Simulation summary

Q: What does r²SCAN give for Ca6Pd2Au (Immm)?
A: The resistivity times mean free path along worst axis is 29.0 ×10⁻¹⁶ Ω m².

Q: What does r²SCAN+U give for FeCoAc2O6 (P4/mmm, No. 123)?
A: The mean Bader charge (Co) is 1.53 e, the mean Bader charge (Fe) is 1.90 e, the mean Bader charge (Ac) is 2.28 e and the mean Bader charge (O) is -1.33 e.

Task: estimate the r²SCAN result for In2Ru3La12 (I4/mmm, No. 139).
Answer: unscreened plasma energy of free electrons 2.15 eV, least unscreened plasma energy over polarisations 1.97 eV, lowest plasmon 10.46 eV, plasmonic quality −ε1/ε2 at 633 nm 0.26, sunlight absorbed by an opaque piece 38 % and daylight through a 10 nm film 22 %

Q: What does r²SCAN give for Bi2SnPd9 (P4/mmm, No. 123)?
A: The plasma frequency is 3.59 eV, the rms Fermi velocity is 3.86 ×10⁵ m/s, the resistivity times mean free path is 16.4 ×10⁻¹⁶ Ω m², the lowest plasma frequency is 3.08 eV, the highest plasma frequency is 3.83 eV and the resistivity times mean free path along best axis is 14.1 ×10⁻¹⁶ Ω m².

Q: What does r²SCAN give for Y6AuIn5 (Cmmm)?
A: The mean Bader charge (Y) is 1.49 e, the mean Bader charge (Au) is -1.83 e and the mean Bader charge (In) is -1.42 e.

Task: estimate the r²SCAN result for Al2BaSi2 (Pnma, No. 62).
Answer: interband ε2 (3 eV) 28 and interband ε2 (5 eV) 7.6

Q: What does r²SCAN+U give for CdCuRb2F6 (Cmmm, No. 65)?
A: The nearest neighbours (Cu–F) is 1.90 Å, the nearest neighbours (Cd–F) is 2.18 Å and the nearest neighbours (Rb–F) is 2.97 Å.

Task: estimate the r²SCAN+rVV10 result for CuAg2RbBr4 (Pmn2_1, No. 31).
Answer: mean Bader charge (Rb) 0.84 e, mean Bader charge (Ag) 0.47 e, mean Bader charge (Cu) 0.53 e and mean Bader charge (Br) -0.58 e

Task: estimate the r²SCAN result for Zr2Se (P4/nmm).
Answer: unscreened plasma energy of free electrons 3.30 eV, least unscreened plasma energy over polarisations 1.78 eV, lowest plasmon 18.29 eV, sunlight absorbed by an opaque piece 50 %, daylight through a 10 nm film 27 % and width of hyperbolic range 0.13 eV

Task: estimate the r²SCAN result for BiPd6Sb2 (P-62m, No. 189).
Answer: volume 17.9 Å³/atom

Q: What does r²SCAN give for Gd2AlGe2 (C2/c)?
A: The unscreened plasma energy of free electrons is 3.35 eV, the least unscreened plasma energy over polarisations is 2.26 eV, the lowest plasmon is 14.85 eV, the sunlight absorbed by an opaque piece is 47 %, the daylight through a 10 nm film is 24 % and the width of hyperbolic range is 0.00 eV.

Task: estimate the HSE result for Mn2RaP2 (I4/mmm, No. 139).
Answer: calculated band gap 1.13 eV

Q: What does r²SCAN give for Fe5B3 (I4/mcm, No. 140)?
A: The reflectance (450 nm) is 52 %, the reflectance (550 nm) is 53 %, the reflectance (633 nm) is 54 % and the reflectance (650 nm) is 55 %.

Q: What does r²SCAN give for Sn2MgAgSe4 (P2/m, No. 10) (remark: metallic, and in good metals electrons carry most of the heat)?
A: The bulk over shear modulus is 2.19, the longitudinal sound speed is 4.08 km/s, the transverse sound speed is 2.17 km/s, the mean sound speed is 2.43 km/s, the Debye temperature is 252 K and the minimum lattice thermal conductivity is 0.57 W/(m K).

Task: estimate the r²SCAN+U shifted to the HSE06 gap result for Cd2Fe3O8 (C2).
Answer: refractive index at 589 nm (nearly perpendicular to the bc plane) 2.77, refractive index at 589 nm (at 3° from c) 3.16 and refractive index at 589 nm (along b) 3.20

Q: What does r²SCAN+U give for FrUI6 (C2)?
A: The largest spin moment within a sphere is 1.55 μB.